We ran PBEsol+DMFT on a phosphorus substitutional on nitrogen (P_N) (site 1 of 5) in Ti₃Cr₃CN₅ (space group P3m1) (substitution level 1/20) (remark: not the ground state) and found that its largest lasting moment of a d shell in the paramagnet is 2.817 μB and its largest instantaneous moment of a d shell is 3.055 μB.
When MgVO₃ (space group Cmcm) is calculated with PBEsol+DMFT, the largest lasting moment of a d shell in the paramagnet is 1.012 μB and the largest instantaneous moment of a d shell is 1.585 μB.